First-principles data

MgHfN2 (I41/amd) by HSE06 → calculated minimum direct energy gap 1.78 eV, calculated fundamental gap including spin–orbit effects 1.72 eV, calculated lowest direct energy gap with spin–orbit effects 1.72 eV
Sr2RhCu6Zn (C2/m) by r2SCAN → closest Cu–Cu contact distance 2.41 Å, minimum copper–zinc bond distance d_min 2.44 Å, minimum rhodium–copper bond distance d_min 2.51 Å, minimum strontium–copper bond distance d_min 3.08 Å
Na3RuH7 (No. 136) by r2SCAN → stiffness coefficient c11 62.8 GPa, stiffness coefficient c12 13.2 GPa, stiffness coefficient c13 15.9 GPa, stiffness coefficient c33 61.0 GPa, stiffness coefficient c44 18.4 GPa, stiffness coefficient c66 13.6 GPa
Ni6GaSn (No. 123) by r2SCAN → net magnetic moment μ 0.00 Bohr magnetons per atom
MgPd4Zn (C2/m) by r2SCAN → shear modulus μ 48.3 GPa, tensile modulus 130 GPa, Poisson's ratio σ 0.35, ρ 9.69 g cm⁻³, incompressibility K 144 GPa, universal anisotropic index 2.5
YIrGe2 (No. 71) by r2SCAN → shear modulus μ 60.4 GPa, tensile modulus 157 GPa, Poisson's ratio σ 0.30, ρ 9.34 g cm⁻³, incompressibility K 133 GPa, universal anisotropic index 0.52
PbInCl3 (No. 148) by r2SCAN+rVV10 → calculated minimum direct energy gap 2.73 eV, calculated fundamental gap including spin–orbit effects 2.11 eV
BaSrAuGe2Si (Fmmm) by r2SCAN → Ba 5p electron count per atom (filled states) 6.0, centroid of the occupied Ba 5p PDOS (E_F = 0) -13.77 eV, Au 5d electron count per atom (filled states) 9.7, centroid of the occupied Au 5d PDOS (E_F = 0) -5.22 eV, Ge 4s electron count per atom (filled states) 1.5, centroid of the occupied Ge 4s PDOS (E_F = 0) -8.97 eV
ordered RhGa0.5Al0.5 (No. 123) by r2SCAN → mean atoms-in-molecules (AIM) basin volume for Rh 18.7 Å³, mean atoms-in-molecules (AIM) basin volume for Ga 10.8 Å³, mean atoms-in-molecules (AIM) basin volume for Al 5.2 Å³
Cs3Cu2NpCl9 (No. 12) by r2SCAN+rVV10 → Cu spin moment magnitude (with SOC) 0.18 Bohr magnetons, Np spin moment magnitude (with SOC) 3.15 Bohr magnetons
Ba2CuAgAu6 (No. 12) by r2SCAN → V_zz(Ba) 2.24 ×10²¹ V/m², EFG asymmetry parameter η at the Ba site 0.15, magnitude of the Ba quadrupole coupling constant 12.8 MHz, maximum barium nuclear quadrupole resonance (NQR) frequency 6.42 MHz, V_zz(Cu) -4.16 ×10²¹ V/m², EFG asymmetry parameter η at the Cu site 0.73
Bi2V3S6 (No. 193) by r2SCAN → stiffness coefficient c11 112 GPa, stiffness coefficient c12 24.7 GPa, stiffness coefficient c13 16.8 GPa, stiffness coefficient c33 172 GPa, stiffness coefficient c44 9.4 GPa
C14H18N4O4 (P21/c) by r2SCAN+rVV10 → mean atoms-in-molecules (AIM) basin volume for C 8.8 Å³, mean atoms-in-molecules (AIM) basin volume for H 4.9 Å³, mean atoms-in-molecules (AIM) basin volume for O 17.2 Å³, mean atoms-in-molecules (AIM) basin volume for N 13.6 Å³
CaSbO2At (No. 63) by r2SCAN → minimum antimony–oxygen bond distance d_min 2.12 Å, minimum calcium–oxygen bond distance d_min 2.38 Å, minimum calcium–astatine bond distance d_min 3.46 Å
VPN3 (No. 38) by r2SCAN → stiffness coefficient c11 463 GPa, stiffness coefficient c12 86.2 GPa, stiffness coefficient c13 120 GPa, stiffness coefficient c22 411 GPa, stiffness coefficient c23 161 GPa, stiffness coefficient c33 247 GPa
Sr2RhAg (No. 38) by r2SCAN → density of states at the Fermi level 0.26 per eV per atom
TeSe3O (No. 1) by r2SCAN+rVV10 → mean atoms-in-molecules (AIM) basin volume for Te 22.8 Å³, mean atoms-in-molecules (AIM) basin volume for Se 29.6 Å³, mean atoms-in-molecules (AIM) basin volume for O 14.6 Å³
Ta2CuP (No. 11) by r2SCAN → ε″ (interband, 3 eV) 17, ε″ (interband, 5 eV) 11
Mg6Pd2In (Immm) by r2SCAN → ħω_p (intraband, unscreened) 4.64 eV, smallest principal value of unscreened ħω_p 4.20 eV, energy of the lowest plasmon mode 10.48 eV, LSPR quality factor −ε′/ε″ (λ = 633 nm) 1.4, solar absorptance of an opaque sample 21 %, daylight transmission at 10 nm thickness 27 %
CuAu5 (No. 38) by r2SCAN → density of states at the Fermi energy including spin-orbit interaction 0.29 per eV per atom
NiZn2Al (P63/mmc) by r2SCAN → 450 nm reflectance 56 %, 550 nm reflectance 46 %, 633 nm reflectance 46 %, 650 nm reflectance 46 %
Zr5Al3S (No. 193) by r2SCAN → volume per atom 19.8 Å3/atom
BaPd2Sb2 (No. 11) by r2SCAN+rVV10 → formation energy from the elements -0.87 eV atom⁻¹
V6FeCo (Pm-3) by r2SCAN + SOC → orbital moment per Fe atom (M ∥ a) 0.026 Bohr magnetons